First-principles data

| formula | symmetry | functional | remark | E_mix (ref. Ag4TeSe and Au4TeSe, both P4mm) [meV atom⁻¹] |
|---|---|---|---|---|
| Au2Ag2TeSe | Cmm2 | r2SCAN+rVV10 | doubtful: it includes the strain energy of another functional's geometry | -41.61 |